According to PBEsol ΔSCF on r2SCAN+rVV10 geometries, a Cl atom (bonded to Hf of the surface; accepting an H bond from O) of reacted ZrCl4 (split into Cl3Zr (on Hf and O) and Cl (on Hf)) on (-111)-oriented monoclinic HfO<sub>2</sub> after surface hydroxylation (2.3 × 10¹⁴ terminal and 2.3 × 10¹⁴ bridging OH groups/cm²) (coverage 0.76 × 10¹⁴ cm⁻²) (remark: not checked against measurements; other products may be lower) has an E<sub>B</sub>(Cl 2p3/2) − E<sub>B</sub>(Cl 2p3/2, Cl bonded to Zr in ZrCl<sub>4</sub> gas) of -3.33 eV.
According to r2SCAN, a free-standing 0.83 nm thick (010) film of NiSi (Pnma) (5 atomic layers, 300 K, current along [001]) (remark: not checked against measurements) has a Sharvin conductance per unit width with E<sub>F</sub> shifted by -0.2 eV of 4.36 G₀/nm, a Sharvin conductance per unit width with E<sub>F</sub> shifted by -0.1 eV of 4.33 G₀/nm, a Sharvin conductance per unit width with E<sub>F</sub> shifted by +0.1 eV of 5.80 G₀/nm and a Sharvin conductance per unit width with E<sub>F</sub> shifted by +0.2 eV of 6.43 G₀/nm.
At the r2SCAN+rVV10//rev-vdW-DF2 level, O adatom layer on the (111) face of copper (simulation cell of 0.9 nm² in the surface plane) (remark: the surface itself rearranges; at best metastable in rev-vdW-DF2; may be too high, as it was run without spin) shows an E<sub>f</sub> per adsorbate at 8.9 nm⁻² (average, referenced to O<sub>2</sub>(g)) of -1.64 eV.
According to PBEsol, the band of the bend of OH bonded to Si (mixed with the Si-O stretch of OH bonded to Si; motion of the slab's own bonds; 4 modes per cell) at the reacting site before the step O-H* + SiMe2(NMe2)2 → O-SiMe(NMe2)2* + CH4 on (101)-oriented alpha-cristobalite SiO<sub>2</sub> with 4.9 Q3 Si-OH surface sites per nm² (lateral cell size 1.6 nm²) (remark: not checked against measurements; rough, from few k-points) has an absolute IR intensity A per cell (E ∥ surface, both directions summed) of 310 km/mol.
At the r2SCAN+rVV10 level, Mo(CO)6 adsorbed on Mo (110), bare (lateral cell area: 1.12 nm²) (remark: the adsorbed molecule has a nearly broken bond) shows an E<sub>ads</sub> of the molecule (negative = bound) of -5.35 eV.
According to ωB97M-V without VV10//ωB97X-D3(BJ), gaseous IrCp(C2Me2)(CO) (name: (2-butyne)(carbonyl)(cyclopentadienyl)iridium) has a μ of 2.67 D.
According to r2SCAN+rVV10, bis(ethylcyclopentadienyl)ruthenium adsorbed on a full inhibitor layer of hexafluoroacetylacetone (enol) (bound by Hhfac + NH2* → C5HO2F6* + NH3; 1.7 per nm²), less one molecule per cell, on a-Si<sub>3</sub>N<sub>4</sub> with 4.3 NH<sub>2</sub>/nm² and 4.3 NH/nm² (lateral cell area: 1.16 nm²) (remark: one patch of a glass that a learned potential made; the slab has a lower form) has a nearest-neighbour distance from the molecule's H to surface N of 2.45 Å, a height of the precursor's Ru relative to the undisturbed layer's topmost non-H atom of -0.4 Å and a Bader charge of the adsorbate of 0.02 e.
At the r2SCAN-D4//ωB97X-D3(BJ) level, the gas-phase ligand exchange TiI4 + AlH3 → TiHI3 + AlH2I (remark: not checked against measurements) shows a reaction enthalpy ΔH<sub>r</sub> (298 K) of 27.2 kJ/mol.
According to a collision-limit estimate on ωB97M-V//PBE0-D3(BJ) with Lindemann falloff, the gas-phase reaction WOBr → WO + Br (remark: not checked against measurements; spin-orbit coupling is treated only roughly; a ground state's spin is unsure) has a lg(k<sub>upper</sub> / s⁻¹) at 300 °C, 100 Pa of N<sub>2</sub> of -23.1.
According to r2SCAN on r2SCAN+rVV10 geometries, a C atom (bonded to 3 H and Al, and to Ru of the surface; one of 2 alike) of intact adsorbed AlHMe2 on bare (0001)-oriented ruthenium surface (coverage 0.99 × 10¹⁴ cm⁻²) (remark: at best metastable, as a reacted form is lower) has a ground-state partial charge on C from Bader analysis of -0.73 e, a final-state partial charge on C from Bader analysis, including the charge of the core hole of -1.39 e and an adsorbate Bader electron gain in the core-hole state (overstates charge transfer) of 0.49.
At the HSE06 level, interstitial H near the Si(111)/SiO<sub>2</sub> interface (depth 2.5 Å in Si (interface 2), bonded to 2 Si in charge state +1 and to 1 Si in charge state -1) (remark: one site in one model; a metastable level; this method missed its lab check) shows a vertical charge transition level above the Si VBM (charge 0 → +1) of 0.75 eV, an ionic relaxation energy in charge state +1 after a vertical transition from charge state 0 of 0.18 eV and a configuration-coordinate difference ΔQ between the +1 and 0 charge states of 1.8 amu^½ Å.
At the PBEsol + Landauer transport level, the Σ5 (210)[001] symmetric tilt grain boundary in CsCl-type NiAl (remark: the same calculation in r2SCAN missed its lab check on pure metals' clean boundaries) shows a specific resistance (resistance × area) of 0.782 fΩ m², a 1 − T̄ (T̄ = mean electron transmission probability) of 44.4 % and a specific Landauer conductance (per unit area) of 0.5679 ×10¹⁵ S/m².